Simulation summary

[TASK] O vacancy with added H near the amorphous HfO2/amorphous Al2O3 interface, at a depth of 1.9 Å in amorphous Al2O3 from interface 1 (remark: one site in one model; a metastable level in HSE06; the passivant doesn't stay bonded at the defect; the same calculation in HSE06 missed its lab check): (+3/+2) charge transition level above the a-HfO2 VBM = 4.16 eV, (+2/+1) charge transition level above the a-HfO2 VBM = 0.42 eV
[HISS] regular Si atom (as a self-trapping site) near the interface of amorphous HfO2 on amorphous SiO2, z = 2.2 Å into a-SiO2 (z = 0 at interface 1), bonding neighbors: 4 O (remark: one site in one model; the same calculation in HSE06 missed its lab check): (0/-2) charge transition level above the a-HfO2 VBM = 6.34 eV